DFT results

Q: What does PBEsol give for H substituting for O in IrO2 (space group Pa-3) (1 in 16)?
A: The substitutional energy is 2.97 eV.

Task: estimate the LDA result for Mo_Cr in HfCrRuAl (space group F-43m, no. 216) (1-in-8 replacement).
Answer: substitutional energy 0.61 eV

Q: What does HSE06 give for Zn substituting for Ga (site 2 of 2) in BaGa4O7 (space group Pmn21) (1 in 16)?
A: The substitutional energy is 3.55 eV.

Task: estimate the PBEsol result for Ru_Rh (next to 12 Rh) in YRh7 (space group Fm-3m, no. 225) (1-in-28 replacement).
Answer: substitutional energy 0.05 eV

Task: estimate the r²SCAN+rVV10 result for Ga_Sn (site 2 of 2) in NbMoSn2S8 (space group Pmm2, no. 25) (1-in-4 replacement).
Answer: substitutional energy 0.40 eV

Task: estimate the LDA result for Mo_Te (site 2 of 5) in Ga7Te10 (space group R32, no. 155) (1-in-20 replacement) (remark: doubtful: it includes the strain energy of another functional's geometry).
Answer: substitutional energy 4.96 eV

Q: What does r²SCAN give for Pt_Pd in La2PdGe2 (space group C2/m, no. 12) (1-in-6 replacement)?
A: The substitutional energy is -0.52 eV.

Q: What does AM05 give for In substituting for Mg in MgGeP2 (space group I-42d) (1 in 10) (remark: doubtful: it includes the strain energy of another functional's geometry)?
A: The substitutional energy is 1.46 eV.

Task: estimate the rMS-RPBEl result for Mg substituting for Ag in W4Ag (space group I4/m) (1 in 5) (remark: doubtful: it includes the strain energy of another functional's geometry).
Answer: substitutional energy -0.79 eV

Q: What does r²SCAN give for V substituting for Hf in HfCrSi (space group Pnma) (1 in 8)?
A: The substitutional energy is 1.09 eV.

Q: What does N12 give for C substituting for N (next to 3 Hf and 3 Zr) in Hf3Zr5N8 (space group R-3m) (1 in 16)?
A: The substitutional energy is 1.18 eV.

Q: What does HSE06 give for P_N in LaIrSiN (space group P4/nmm, no. 129) (1-in-8 replacement)?
A: The substitutional energy is 0.93 eV.

Task: estimate the WC result for Bi_Ge in wurtzstannite copper cadmium germanium sulfide (1-in-4 replacement) (remark: doubtful: it includes the strain energy of another functional's geometry).
Answer: substitutional energy 1.48 eV

Task: estimate the vdW-DF result for Se_F (site 2 of 3) in Ba2F5 (space group Ibam, no. 72) (1-in-20 replacement) (remark: doubtful: it includes the strain energy of another functional's geometry).
Answer: substitutional energy -0.75 eV

Q: What does r²SCAN+SOC give for P_As in Hf2Ni9As (space group P4/mmm, no. 123) (1-in-4 replacement) (remark: doubtful: it includes the strain energy of another functional's geometry)?
A: The substitutional energy is -0.34 eV.

Task: estimate the PET-OMAD-S (machine-learned potential) result for Li substituting for Ca in Ca2MgCu3Sn4 (space group C222) (1 in 6).
Answer: substitutional energy 1.60 eV

Task: estimate the PBEsol result for Ni_Pd (next to 2 Bi, 2 Mn and 8 Pd) in MnPd6Bi (space group P4/mmm, no. 123) (1-in-24 replacement).
Answer: substitutional energy 0.56 eV

Q: What does PBEsol give for Hf_Ti (3-fold site) in Ti8SiC3 (space group R-3m, no. 166) (1-in-16 replacement)?
A: The substitutional energy is -0.35 eV.

Q: What does r²SCAN give for Cd_Ga in CoGaB2O6 (space group R-3, no. 148) (1-in-4 replacement) (remark: doubtful: the run may have ended in a false, metastable or unconverged electronic or spin state)?
A: The substitutional energy is 4.94 eV.

Q: What does PET-OMAD-S (machine-learned potential) give for In substituting for Te (next to 3 As) in Ge2As2Te5 (space group P-3m1) (1 in 20) (remark: doubtful: it includes the strain energy of another functional's geometry)?
A: The substitutional energy is 0.17 eV.

Task: estimate the r²SCAN result for Zn substituting for Sn in Pd9Sn2Bi (space group P4/mmm) (1 in 4).
Answer: substitutional energy 0.38 eV

Q: What does LDA give for As_Te (next to 4 Hg) in Hg3ZnSe2Te2 (space group Pm, no. 6) (1-in-8 replacement) (remark: doubtful: it includes the strain energy of another functional's geometry)?
A: The substitutional energy is 0.60 eV.

Task: estimate the r²SCAN+SOC result for Au substituting for Ir in ZrIr2Zn (space group Fm-3m) (1 in 16).
Answer: substitutional energy 1.12 eV

Task: estimate the r²SCAN+D3(BJ) result for As_S (site 3 of 8) in NbWS4 (space group R3m, no. 160) (1-in-24 replacement).
Answer: substitutional energy 2.43 eV

Task: estimate the HSE06 result for Sn substituting for Sb in SrCu2AsSb (space group P4/nmm) (1 in 8).
Answer: substitutional energy 0.80 eV

Task: estimate the HSE06 result for As_Co in cobalt distannide (space group I4/mcm, no. 140) (1-in-8 replacement) (remark: doubtful: it includes the strain energy of another functional's geometry).
Answer: substitutional energy 1.60 eV

Q: What does rVV10 give for Hg_Cd in Cd2SnBr6 (space group C2/m, no. 12) (1-in-8 replacement)?
A: The substitutional energy is 1.39 eV.

Q: What does rev-vdW-DF2 give for Ga substituting for Zn in Cu2ZnSnS4 (space group Pmn21) (1 in 4) (remark: doubtful: it includes the strain energy of another functional's geometry)?
A: The substitutional energy is 0.56 eV.

Q: What does r²SCAN give for Ge_Mn in L21 MnCo2Si (1-in-8 replacement)?
A: The substitutional energy is 1.29 eV.

Task: estimate the vdW-DF-C09 result for Ir_Co in TlCoF6 (space group R-3, no. 148) (1-in-4 replacement) (remark: doubtful: it includes the strain energy of another functional's geometry).
Answer: substitutional energy 0.89 eV

Q: What does r²SCAN+SOC give for Ga_Ir in calcium iridate (space group P6_322, no. 182) (1-in-6 replacement)?
A: The substitutional energy is -2.57 eV.

Q: What does HSE06 give for In_Cd in α-cesium tetraiodocadmate (1-in-4 replacement) (remark: doubtful: it includes the strain energy of another functional's geometry)?
A: The substitutional energy is 1.17 eV.